We ran r²SCAN with HSE06 band edges on v_{Ti} in ordered inverse spinel Mg2TiO4 (remark: further charges may be stable) and found that its unpaired electron count at charge -2 is 2, its unpaired electron count at charge -3 is 1 and its unpaired electron count at charge -4 is 0.00.

We ran r²SCAN with HSE06 band edges on Al_{Mg} in magnesium niobium oxide Mg3Nb2O8 in Cmce (reduced coordinates (0.25, 0.13, 0.25), position 8e) (remark: further charges may be stable) and found that its unpaired electron count at charge +1 is 0.00, its unpaired electron count at charge 0 is 1 and its unpaired electron count at charge -1 is 0.00.

We ran r²SCAN with HSE06 band edges on Ti on Al's site in Al2SiO5 in Pnnm (site 4e at 0 0 0.24) and found that its unpaired electron count at charge +1 is 0.00, its unpaired electron count at charge 0 is 1 and its unpaired electron count at charge -1 is 2.

We ran r²SCAN with HSE06 band edges on Ni on Lu's site in LuBi(BO3)2 in R-3 and found that its unpaired electron count at charge +1 is 0.00, its unpaired electron count at charge 0 is 1 and its unpaired electron count at charge -1 is 2.

We ran r²SCAN with HSE06 band edges on La_{i} in La2Si2O7 in P1 and found that its unpaired electron count at charge +3 is 0.00, its unpaired electron count at charge +2 is 1, its unpaired electron count at charge +1 is 0.00 and its unpaired electron count at charge 0 is 1.

When v_{O} in HTeO3 in Pna21 (Wyckoff position 4a (0.15, 0.84, 0.22)) is calculated with r²SCAN+rVV10 with HSE06 band edges (remark: further charges may be stable), the unpaired electron count at charge +2 is 0.00, the unpaired electron count at charge +1 is 1 and the unpaired electron count at charge 0 is 0.00.

When Se vacancy in delta-GaSe in P63mc (site 2b at 1/3 2/3 0.61) is calculated with r²SCAN+rVV10 with HSE06 band edges, the unpaired electron count at charge 0 is 0.00, the unpaired electron count at charge -1 is 1 and the unpaired electron count at charge -2 is 0.00.

We ran r²SCAN+rVV10 with HSE06 band edges on Mg_{In} in In2GeSe in I-42d and found that its unpaired electron count at charge 0 is 1 and its unpaired electron count at charge -1 is 0.00.

When Ge_{P} in Ca4GeP4 in P42/nmc is calculated with r²SCAN with HSE06 band edges (remark: further charges may be stable), the unpaired electron count at charge +3 is 0.00 and the unpaired electron count at charge 0 is 1.

We ran r²SCAN with HSE06 band edges on v_{O} in magnesium palladium platinum oxide MgPd2PtO6 in Cmmm (8p site (0.21, 0.37, 0)) and found that its unpaired electron count at charge 0 is 0.00 and its unpaired electron count at charge -1 is 1.

We ran r²SCAN with HSE06 band edges on Si_{Al} in Ga3Al2P3S3 in Pmm2 and found that its unpaired electron count at charge +1 is 0.00, its unpaired electron count at charge 0 is 1 and its unpaired electron count at charge -1 is 0.00.

We ran r²SCAN with HSE06 band edges on La_{Ca} in CaGe(BO3)2 in R-3 and found that its unpaired electron count at charge +1 is 0.00, its unpaired electron count at charge 0 is 1 and its unpaired electron count at charge -1 is 0.00.

When N_{O} in spinel ZnSc2O4 is calculated with r²SCAN with HSE06 band edges, the unpaired electron count at charge +1 is 2, the unpaired electron count at charge 0 is 1 and the unpaired electron count at charge -1 is 0.00.

When Li on Mg's site in Mg(NH3)2Cl2 in C2/m is calculated with r²SCAN+rVV10 with HSE06 band edges (remark: The perfect crystal gains by a distortion that a defect or a carrier set off in another calculation, so it is probably unstable at 0 K, and these numbers are for the undistorted form), the unpaired electron count at charge 0 is 1 and the unpaired electron count at charge -1 is 0.00.

We ran r²SCAN with HSE06 band edges on Cl_{Se} in OsSbSe in P21/c and found that its unpaired electron count at charge +1 is 0.00, its unpaired electron count at charge 0 is 1 and its unpaired electron count at charge -1 is 0.00.

When Li_{Sr} in strontium zirconium oxide Sr2ZrO4 in Pbam is calculated with r²SCAN with HSE06 band edges, the unpaired electron count at charge +1 is 0.00, the unpaired electron count at charge 0 is 1 and the unpaired electron count at charge -1 is 0.00.